Calculations on Mo growth on Mo(110) by thermal ALD, half-cycle A: Mo(C6H6)2, half-cycle B: H2O (doses: 10 Pa for 2 s then 100 Pa for 10 s, with 5 s purges) with a mean-field microkinetic model on RPBE//rev-vdW-DF2 (worse than guessing on published processes) (remark: this model missed its lab check; the model has no sink for the precursor's carbon, so any that stays limits growth; saturation is unsure, as dense layers rebuild the surface; self-limited growth, with solid Mo2C favoured; the precursor alone deposits more if its residues can form a compound; growth that counts as self-limited may still rise with the dose) yield a net Mo atom uptake per ALD cycle at 400 °C of 6.3 atoms/nm². Calculations on the V(111)/Pca2_1-ZrO2(111)/V(111) junction in short circuit (6 cation layers thick, bcc V strained to match the film, single domain with abrupt interfaces, polarization relative to cubic fluorite) with RPBE on r2SCAN+rVV10 geometries (remark: the same calculation in r2SCAN+rVV10 missed its lab check; an electrode reconstructed; includes any change in the interface's bonding) yield an n-type Schottky barrier for P away from the electrode relative to P toward it of -0.14 eV. Calculations on O on N's site next to Si on N's site in beta-Si3N4 in P63/m (charge -1, spin 1/2, on the N site with 3 Si at a mean 1.74 Å and the N site with 3 Si at a mean 1.74 Å, about C1 symmetry, nucleus: O with 2 Si at 1.59 to 1.66 Å, part of the defect, 2.54 Å from the atom with the most spin) with PBEsol on HSE06 geometries yield a ¹⁷O isotropic hyperfine coupling constant of -48.6 MHz, a ¹⁷O dipolar hyperfine coupling T (A∥ = a_iso + 2T) of -7.18 MHz, a ¹⁷O CQ of -4.21 MHz and a Voronoi atomic spin population ρ of 0.070 electrons. With HSE06 on r2SCAN geometries, we obtain for a Ga atom (bonded to 4 O; to 5 O without the defect; 2.88 Å from the defect) at an O vacancy (charge 0; the missing O was bonded to 3 Ga; nearest metals Ga at 1.3 Å, Ga at 1.8 Å, Ga at 2.9 Å, Zn at 3.4 Å and Ga at 3.5 Å) in amorphous GaZnO_x (Ga/Zn = 2/1) (remark: such values missed their lab check; a learned potential made the glass; includes a lasting rearrangement of the glass) a C_Q(⁷¹Ga) of 17.2 MHz. With HSE06, we obtain for a Si dangling bond (backed by three O) with added F near the interface of SiO2 on Si0.5Ge0.5(001) strained to Si (3.2 Å into the amorphous SiO2 from interface 2) (remark: one site in one model; the site was built around H, so may be tight; a lower structure may be missing; not checked against measurements) an E_pass (vs. F2 molecules, EF at Si0.5Ge0.5 midgap, exothermic if negative) of -6.17 eV and a ΔE_pass for HF → 1/2 H2 passivation (exothermic < 0), EF at midgap of Si0.5Ge0.5 of -3.27 eV. Calculations on an N atom (in C3HCoNO4; bonded to H, O and Co, and to Si of the surface) of reacted Co(CO)3(NO) (turned into C3HCoNO4 (with H from the slab, on Si)) on Si(100)-(2×1), with one OH and one H on each dimer, and every OH on the same side of the row (coverage 0.85 per nm²) with r2SCAN+rVV10 (remark: the surface is metastable, as it has a lower form; other products may be lower) yield a nitrogen–hydrogen bond length of 1.02 Å, a nitrogen–oxygen bond length of 1.43 Å, a nitrogen–cobalt bond length of 2.03 Å, a N–Si bond length to the surface of 1.79 Å and a height h above the top non-H atom of the adsorbate-free slab of -0.4 Å. Calculations on a Zn atom (bonded to 4 O; to 5 O without the defect; 2.21 Å from the defect) at an O vacancy (charge 0; the missing O was bonded to 2 Ga and 1 Zn; nearest metals Ga at 1.5 Å, Ga at 1.6 Å, Zn at 2.2 Å, Zn at 3.6 Å and Zn at 3.6 Å) in In-Ga-Zn oxide (amorphous, 1:4:1 metal atomic ratio) with HSE06 on r2SCAN geometries (remark: such values missed their lab check; a learned potential made the glass) yield a ⁶⁷Zn quadrupolar coupling constant C_Q of 21.4 MHz. With transition-state theory on r2SCAN+rVV10, we obtain for the reaction NH2N(CH3)2(g) → NH2* + N(CH3)2* (dissociative adsorption; NH2 goes to the N atom and N(CH3)2 to the Ga atom) at two top atoms that face each other across a trough (bare Ga and bare N) on clean GaN(10-10) (1.32 nm² cell) (remark: this method missed its lab check on barriers) a lg(r/s⁻¹) per free surface site, gas → TS, 1 Torr, 700 °C of 0.0, a lg(r/s⁻¹) per free surface site, gas → TS, 1 Torr, 900 °C of 0.3, a lg(r/s⁻¹) per free surface site, gas → TS, 1 Torr, 1100 °C of 0.6, a log10 of the rate constant in s⁻¹ from the adsorbed state at 700 °C of 2.0, a log10 of the rate constant in s⁻¹ from the adsorbed state at 900 °C of 4.2 and a log10 of the rate constant in s⁻¹ from the adsorbed state at 1100 °C of 5.8. Calculations on the elementary reaction cyclo[CH(SiI3)CHCHCHCH]_ads → cyclo[CH(SiI2)CHCHCHCH]_ads + I_ads over Ni/Si-terminated NiSi(010) (axis setting b < a < c) with harmonic transition-state theory on rev-vdW-DF2 (remark: this method missed its lab check on barriers; a bond is so stretched that an adsorbate may be little more than its pieces) yield a log10 of the reverse rate constant in s⁻¹ at 300 °C, per site at unit coverages of -4.6. Calculations on an O atom (neighbours Zn at 1.91 Å (which has 4 O), Zn at 1.91 Å (4 O), In at 2.02 Å (5 O)) in In-Ga-Zn oxide (amorphous, 2:1:3 metal atomic ratio) (defect-free, melt-quenched sample 5, broadened by 1 eV, energy scale aligned to the experimental peak of ZnO) with r2SCAN with half a core hole (remark: such values missed their lab check; a learned potential made the glass) yield an onset energy of the oxygen K-edge NEXAFS spectrum at the 0.25 Mb level of 531.52 eV, a centre of gravity of the oxygen K-edge X-ray absorption spectrum over 528–548 eV of 538.60 eV, an E_peak (O K-edge XAS, peak 1 of 3) of 534.2 eV, an O K-edge absorption peak energy (2nd of 3 peaks) of 536.7 eV and an O K-edge absorption peak energy (3rd of 3 peaks) of 542.3 eV. With ωB97M-V/C-PCM//B3LYP-D4, we obtain for OH⁻-mediated Ti–O bond scission in the TiO2 model cluster Ti(OH)3-OTi(OH)3 in water (1 M etchant, no further explicit water, hydrolysis) (remark: this method missed its lab check; includes the metal's uptake of water; the metal may hold too few waters; with so few waters the separated reactants lie too high, so the etchant seems too reactive; forms with a further bridge, which can be much lower, were left out) a G_rel of the reactant complex (RC) at 25 °C, with the infinitely separated reactants set to zero of -124.1 kJ mol⁻¹, a Gibbs free energy of activation for Ti–O bond cleavage at 25 °C relative to the separated reactants of -93.3 kJ mol⁻¹ and a ΔGPC relative to isolated reactants (T = 25 °C) of -97.2 kJ mol⁻¹. Calculations on Sr on Hf's site next to interstitial H in monoclinic HfO2 in P21/c (in its lowest form at each charge) with HSE06 (remark: the pair may not be bound; not checked against measurements) yield a min eig(Pij), elastic dipole tensor, q = -3, EF − E_VBM = 0 (positive for expansion) of 15.9 eV, a median eigenvalue of Pij for q = -3 and EF = Ev (positive = lattice expansion) of 18.8 eV and a P1 in the -3 charge state for EF = Ev (elastic dipole principal values ordered P1 ≥ P2 ≥ P3, positive for dilatation of the crystal) of 30.4 eV. With r2SCAN+rVV10, we obtain for polar orthorhombic (Pca21) HfO2 with Y on 12.5% of the cation sites, Ti on 6.25% of the cation sites and compensating vacancies on 3.12% of the O sites (stress-free, one quasi-random Hf26Y4Ti2O62 cell, uniform polarization reversal with the polar and spacer layers swapping roles) (remark: not checked against measurements; the polar phase is strongly distorted) a polarization reversal barrier of 60.3 meV per formula unit, an energy of the polarization-reversed state with respect to the starting state, for a fixed dopant arrangement of 50.8 meV per formula unit and a c-axis spontaneous polarization, half the polarization change on switching of 40.4 μC cm⁻². Calculations on a Ga atom (bonded to 1 Ga at 2.37 Å and 3 As at 2.48 to 2.50 Å; bonded to the added Ga; 6.3 Å into the Al0.25Ga0.75As from the interface) at Ga on As's site (charge -2; 5.0 Å into the Al0.25Ga0.75As from the interface) in a stack of Al0.25Ga0.75As grown pseudomorphically on GaAs(001) with r2SCAN ΔSCF on HSE06 geometries (remark: atoms' shifts narrowly missed their lab check; one small model of the interface; the alloy is an ordered stand-in) yield a Ga 2p core-level shift (CLS) referenced to the same atom in the defect-free cell of -1.24 eV. Calculations on the reaction CH3OH* → CH3* + OH* on Ru(0001) precovered with 1.3 cod per nm² (1.59 nm² cell, cod: 1,5-cyclooctadiene) with optB88-vdW//rev-vdW-DF2 (remark: the same calculation in rev-vdW-DF2 missed its lab check on clean surfaces' barriers) yield a reaction barrier measured from the adsorbed reactant of 1.57 eV, an Ea,rev (from separately adsorbed products) of 2.12 eV and a transition-state energy relative to the gas-phase reactant of 0.92 eV. With DD-PBE0 on HSE06 geometries, we obtain for Au incorporated on the Si sublattice in zinc-blende silicon carbide (3C polytype, charge 0, spin 3/2, about Td symmetry, nucleus: Si with 4 C at 1.89 Å, 4.36 Å from the atom with the most spin, mean of 6 alike) (remark: the isotropic part lacks core polarization) an isotropic HFCC of ²⁹Si of 0.37 MHz and an anisotropic part b of the silicon-29 hyperfine interaction (where A∥ = a + 2b) of -0.11 MHz. Calculations on the reaction 2 MoCl5(g) + 10/3 NH3(g) → Mo2N(s) + 7/6 N2(g) + 10 HCl(g) with optB88-vdW//rev-vdW-DF2 (remark: this method missed its lab check, putting depositions too far uphill) yield a ZPE-uncorrected reaction energy (electronic energies only) of 3.50 eV, a free energy of reaction, ΔGr, at 200 °C and a partial pressure of 1 bar for each gas of -0.99 eV, a free energy of reaction, ΔGr, at 300 °C and a partial pressure of 1 bar for each gas of -1.71 eV and a free energy of reaction, ΔGr, at 400 °C and a partial pressure of 1 bar for each gas of -2.45 eV. With RPBE + harmonic transition-state theory on rescaled rev-vdW-DF2 geometries and vibrations, we obtain for indiffusion of atomic boron at the silicon/titanium-terminated Ti5Si3(0001) surface (B coverage 2.1 atoms/nm², from the most stable surface site to the most stable subsurface site up to 2.15 Å deep) (remark: not checked against measurements) a common logarithm of the first-order rate constant (s⁻¹) at 200 °C of 10.5, a common logarithm of the first-order rate constant (s⁻¹) at 300 °C of 10.9 and a common logarithm of the first-order rate constant (s⁻¹) at 400 °C of 11.2. With DLPNO-CCSD(T)/CBS//B3LYP-D4 plus ωB97M-V/SMD solvation, we obtain for the oxidative attack of H2O2 together with HF on the Si–Si bond of the silicon model cluster SiH(OH)2-SiH3 in water (3 additional explicit water molecules, 1 M preassociated etchant, stepwise oxidation) (remark: this method missed its lab check) a maximum Gibbs energy rise from the reactants or any minimum to a later transition state at 25 °C of 88.8 kJ mol⁻¹ and a common logarithm of the transition-state theory (TST) rate per bond per second with 1 molar pre-associated etchant at 25 °C of -2.8. Calculations on F incorporated on the O sublattice next to Ca incorporated on the Al sublattice in α-alumina (charge +2, spin 1, about C1 symmetry, nucleus: Al with 6 O at 1.80 to 2.04 Å, 6.44 Å from the atom with the most spin) with r2SCAN on HSE06 geometries (remark: the isotropic part lacks core polarization) yield an isotropic component of the aluminum-27 hyperfine interaction of -6.78 MHz and a ²⁷Al anisotropic hyperfine constant b (A∥ = a + 2b) of -0.32 MHz. With RPBE on r2SCAN geometries, we obtain for Cr interstitial migration in ruthenium monosilicide in Pm-3m (remark: not checked against measurements) a highest saddle-point energy along the Cr diffusion path relative to bulk Cr of 6.37 eV and a true interstitial energy above the ground-state configuration on a host lattice site of 0.00 eV. Calculations on Zn incorporated on the Ga sublattice next to Li incorporated on the Ga sublattice in monoclinic gallium oxide (charge 0, spin 1/2, on the Ga site with 4 O at a mean 1.84 Å and the Ga site with 4 O at a mean 1.84 Å, about C1 symmetry, nucleus: O with 2 Ga at 1.87 to 1.98 Å and 1 Li at 1.93 Å, with the most spin) with PBEsol on HSE06 geometries yield a ¹⁷O isotropic hyperfine coupling constant of -49.2 MHz, a ¹⁷O dipolar hyperfine coupling T (A∥ = a_iso + 2T) of -82.5 MHz, a ¹⁷O CQ of -5.75 MHz and a Voronoi atomic spin population ρ of 0.532 electrons. With RPBE on r2SCAN geometries, we obtain for Sn diffusion by exchange with a vacancy in molybdenum monocarbide in P-6m2 (replacing carbon, with a carbon-site vacancy as its partner) (remark: not checked against measurements; an upper bound; activation energies built on it missed their lab check) an Em in the (001) plane of 2.69 eV, an upper bound on the migration barrier for three-dimensional diffusion of 4.42 eV and an energy of the highest solute–vacancy exchange transition state above the lowest-energy solute–vacancy pair of 2.63 eV. Calculations on an extra C atom in amorphous Ru80P20 (mean over cells, without zero-point energy) with RPBE on rescaled r2SCAN geometries (remark: not checked against measurements; for H in metallic glasses such barriers are mostly above the measured ones; a learned potential made the glass) yield a permeation activation energy per atom relative to diamond of 1.74 eV and an activation barrier for diffusion of 1.27 eV. Calculations on an adsorbed Fe monomer on ML 1T-HfS2 with transition-state theory on r2SCAN+rVV10 (remark: this method missed its lab check on barriers; may depend on the cell and k-mesh; assumes that the spin changes freely along the path) yield an adatom hop rate per path along the easy diffusion direction at 25 °C of 1.1e-07 s⁻¹, an adatom hop rate per path along the easy diffusion direction at 100 °C of 0.0010 s⁻¹, an adatom hop rate per path along the easy diffusion direction at 250 °C of 34 s⁻¹ and an adatom hop rate per path along the easy diffusion direction at 400 °C of 11000 s⁻¹. With r2SCAN + harmonic transition-state theory, we obtain for B migration by the interstitial mechanism in NbSi2 in P6222 (in the fastest direction, within the (001) plane, under 1 bar each of B2H6 and H2, as if the solution stayed dilute and no compound formed) (remark: not checked against measurements; beyond the dilute limit, so only a formal value) a log10 permeability in atoms/(m·s) at 400 °C of 4.6 and a log10 permeability in atoms/(m·s) at 800 °C of 13.4. With ωB97M-V//ωB97X-D3(BJ), we obtain for the gas-phase formation of Ga(CH3)3 and Al(CH3)2F from Ga(CH3)2F and Al(CH3)3 via ligand exchange (remark: not checked against measurements) a ΔrH(298 K) of -70.4 kJ mol⁻¹, a Gibbs free energy of reaction at 100 °C and 1 bar of -70.3 kJ mol⁻¹, a Gibbs free energy of reaction at 200 °C and 1 bar of -70.3 kJ mol⁻¹, a Gibbs free energy of reaction at 300 °C and 1 bar of -70.2 kJ mol⁻¹ and a Gibbs free energy of reaction at 400 °C and 1 bar of -70.1 kJ mol⁻¹. Calculations on the reaction Cu(hfac)(vtms)* → Cu(hfac)* + vtms* on Al/Cu-terminated η2-CuAl(001) (axes b < c < a) (hfac: hexafluoroacetylacetonate, vtms: vinyltrimethylsilane, SiC5H12) with rev-vdW-DF2 (remark: this method puts whole depositions too far uphill) yield a ΔE_rxn (species adsorbed separately) of -0.63 eV. With r²SCAN, we obtain for an O atom (bonded to 3 In and 1 Ga; 2.72 Å from the defect) at an O vacancy holding one H (charge +1; as H on metal; the missing O was bonded to 3 In and 1 Ga; nearest metals Ga at 1.8 Å, In at 2.2 Å, In at 2.5 Å, In at 2.8 Å and In at 3.6 Å) in In-Ga-Zn oxide (amorphous, 10:1:1 metal atomic ratio) (remark: not checked against measurements; a learned potential made the glass; the structure isn't a minimum in HSE06; without the cell's charged background, about 0.2 eV higher per unit of positive charge; with the core hole its sign may differ) an initial-state chemical shift of the O 1s binding energy from its mean in the defect-free film of 0.10 eV and an initial-state chemical shift of the O 1s XPS binding energy from the same atom's defect-free value of 0.04 eV. With r2SCAN+rVV10//rev-vdW-DF2, we obtain for the reaction NiCp(NO)* → Ni(cyclo[CCHCHCHCH])(NO)* + H* on Si-terminated NiSi2(111) precovered with 7.8 H per nm² (supercell area of 1.15 nm²) (remark: the same calculation in rev-vdW-DF2 missed its lab check on clean surfaces' barriers; the surface itself rearranges; the layer rearranges into a higher form than its reference, and a lower one may exist; it binds differently on the clean surface) a ΔEa,app (covered − clean), with gas-phase reference states of 1.43 eV. With r2SCAN on HSE06 geometries, we obtain for Mn on Sn's site in rutile SnO2 in P42/mnm (charge 0, spin 3/2, about D2h symmetry, nucleus: Sn with 6 O at 2.06 to 2.09 Å, 3.69 Å from the atom with the most spin, mean of 4 alike) a Voronoi atomic spin population ρ of 0.002 electrons. With PBEsol on r2SCAN geometries, we obtain for Be diffusion by exchange with a vacancy in AlCTa2 in P6_3/mmc (replacing aluminum, with an aluminum-site vacancy as its partner) (remark: not checked against measurements) an Eb(solute–vacancy), with Eb > 0 for attraction of -0.06 eV.